We ran r2SCAN ΔSCF on an Al atom (bonded to 5 O at 1.82 to 2.11 Å and 1 N at 2.00 Å; bonded to the added O; 2.0 Å into the amorphous Al2O3 from the electrode's outer plane) at interstitial O (1.9 Å into the amorphous Al2O3 from the electrode's outer plane) in a stack of Al$_{2}$O$_{3}$ (amorphous) contacted on both sides by TiN(001) (remark: atoms' shifts narrowly missed their lab check; one small model of the interface; the stack has a lower, rebuilt form; includes a wider rearrangement of the stack; the oxide's binding energies are probably too high) and found that its Fermi-level-referenced Al 2p binding energy (calibrated with one measured line) is 75.36 eV.
When an added Al atom (bonded to 5 O at 1.80 to 2.05 Å; 3.1 Å into the amorphous In2O3 from the interface) at Al on In's site with added H (charge +1; 3.5 Å into the amorphous In2O3 from the interface) in a stack of a-HfO$_{2}$ on a-In$_{2}$O$_{3}$ is calculated with HSE06 ΔSCF (remark: atoms' shifts narrowly missed their lab check; one small model of the interface; includes a wider rearrangement of the stack), the Al 2p core-level binding energy referenced to the a-In$_{2}$O$_{3}$ VBM (calibrated against one experimental line) is 71.66 eV.
We ran LAK ΔSCF on r2SCAN geometries on an Al atom (bonded to 5 O at 1.79 to 2.01 Å and 1 Cl at 2.49 Å; bonded to the added Cl; 3.5 Å into the amorphous Al2O3 from the electrode's outer plane) at interstitial Cl (2.2 Å into the amorphous Al2O3 from the electrode's outer plane) in a stack of amorphous Al$_{2}$O$_{3}$ sandwiched between Mo(110) electrodes with 6.2 additional O atoms/nm² (remark: atoms' shifts narrowly missed their lab check; one small model of the interface; the stack has a lower, rebuilt form; includes a wider rearrangement of the stack; the oxide's binding energies are probably too high) and found that its Fermi-level-referenced Al 2p binding energy (calibrated with one measured line) is 75.44 eV.
When an Al atom (bonded to 1 N at 2.07 Å and 5 Ti at 2.65 to 3.00 Å; bonded to the added N; in the electrode's outer plane) at interstitial N (0.3 Å outside the electrode's outer plane) in a stack of HfO$_{2}$ (amorphous) contacted on both sides by Ti$_{3}$AlC(001) is calculated with PBEsol ΔSCF on r2SCAN geometries (remark: atoms' shifts narrowly missed their lab check; one small model of the interface; the stack's own moments are left out), the Fermi-level-referenced Al 2p binding energy (calibrated with one measured line) is 72.55 eV.
We ran PBEsol ΔSCF on r2SCAN geometries on an added Al atom (bonded to 3 O at 1.79 to 1.87 Å; 3.2 Å into the monoclinic HfO2(001) from the electrode's outer plane) at Al on Hf's site (3.2 Å into the monoclinic HfO2(001) from the electrode's outer plane) in a stack of (001)-oriented monoclinic HfO$_{2}$ between (001)-oriented TaN electrodes (remark: atoms' shifts narrowly missed their lab check; one small model of the interface; the stack has a lower, rebuilt form; includes a wider rearrangement of the stack; atoms move off their sites; the oxide's binding energies are probably too high) and found that its Fermi-level-referenced Al 2p binding energy (calibrated with one measured line) is 74.66 eV.